PBEsol on r²SCAN+rVV10 geometries predicts that perovskite SrHfO3 with 1 substitutional Y_Hf and 1 interstitial H in 8 formula units (lowest-energy config. found, stress = 0, SG P1, pseudocubic a ≤ b ≤ c) (remark: not checked against measurements) has a mean Born effective charge of Y along a of 4.50 e, a mean Born effective charge of Y along b of 3.67 e, a mean Born effective charge of Y along c of 4.41 e, a mean Born effective charge of O along a of -2.70 e, a mean Born effective charge of O along b of -2.61 e and a mean Born effective charge of O along c of -2.68 e.
PBEsol on r²SCAN+rVV10 geometries gives perovskite SrTiO3 with 2 Y substituting for Ti and 1 O vacancy per 8 formula units (lowest-energy config. found, stress = 0, SG P1, pseudocubic a ≤ b ≤ c) (remark: not checked against measurements) a mean Born effective charge of Y along a of 4.53 e, a mean Born effective charge of Y along b of 4.43 e, a mean Born effective charge of Y along c of 4.76 e, a mean Born effective charge of O along a of -2.68 e, a mean Born effective charge of O along b of -2.76 e and a mean Born effective charge of O along c of -2.58 e.